Calculated properties

Calculations on a C atom (in C4H10AlO; bonded to 3 H and C; one of 2 alike) of the adsorbed product of the step O-H* + AlMe2(OiPr) → O-AlMe(OiPr)* + CH4 on HfO2(-111) (monoclinic, hydroxylated, 2.3 terminal OH + 2.3 bridging OH + 2.3 H2O per nm²) (surface concentration Γ = 0.76 nm⁻²) with PBEsol ΔSCF on r2SCAN+rVV10 geometries (remark: not checked against measurements; the product may have lower forms) yield a C 1s CLS (zero at C attached to 3 H and C in gas-phase Me2AlOiPr) of -0.70 eV.

Calculations on a C atom (in a molecule with no bond to the surface; bonded to 3 H and O; one of 3 alike) of intact adsorbed B(OMe)3 on α-cristobalite SiO2(101) with 4.9 single silanols per nm² (coverage 0.61 per nm²) with PBEsol ΔSCF on r2SCAN+rVV10 geometries (remark: not checked against measurements) yield a core-level C 1s binding-energy shift (relative to C bonded to 3 H and O in gaseous B(OMe)3) of 0.14 eV.